First-principles data

Crystal; Symmetry; Functional; Remark; Result
SnCuLaS₃; Pnma, #62; r2SCAN meta-GGA; -; "⟨V_Bader⟩(La) 21.1 Å3; ⟨V_Bader⟩(Cu) 13.1 Å3; ⟨V_Bader⟩(Sn) 22.5 Å3; ⟨V_Bader⟩(S) 25.6 Å3"
Ti6Bi2P; P-62m; r2SCAN meta-GGA; -; "shear elastic modulus 50.4 GPa; elastic modulus (E) 132 GPa; Poisson ratio (ν) 0.31; mass density 7.46 g cm⁻³; bulk modulus under hydrostatic loading 115 GPa; universal anisotropy index (5G_V/G_R + K_V/K_R − 6) 0.30"
MoZnCa₂O₆; P2₁/c, #14; r2SCAN + SOC; -; "spin splitting ΔE_VB 0.00 meV; k-linear spin-splitting coefficient of the valence band 0.00 eV Å; conduction band spin-splitting energy 0.00 meV; spin-splitting coefficient α for conduction electrons 0.00 eV Å"
Pt₂Ba₅O₉; P321, #150; r2SCAN meta-GGA; -; conduction-band effective mass 6.10 m0
LaPd6Ga4; P-6m2; r2SCAN meta-GGA; metallic, and in good metals electrons carry most of the heat; "ratio of bulk to shear moduli (K/G) 3.31; longitudinal wave velocity 4.52 km/s; transverse wave speed c_T 2.10 km/s; Debye velocity 2.36 km/s; Debye temperature 275 K; amorphous limit of the lattice thermal conductivity 0.74 W/m·K"
Fe3Ni; Fm-3m; r2SCAN + SOC; -; Ni orbital moment for magnetization along the a axis 0.065 μB
Mg₂KCs₃I₈; P-3m1, #164; r2SCAN+rVV10; -; "E_hull 61 meV per atom; cohesive energy of the solid 2.82 eV/atom; mass density 3.68 g cm⁻³; formation energy with SOC -1.478 eV/atom"
rock-salt LuN; -; r2SCAN shifted to the HSE06 gap; -; "n_∞ 3.02; high-frequency dielectric constant 9.09; refractive index at 589 nm 3.26; direct absorption onset at α = 1 μm⁻¹ 1.58 eV; theoretical onset–gap separation (E_onset − E_gap) 0.73 eV; direct absorption onset at α = 10 μm⁻¹ 1.68 eV"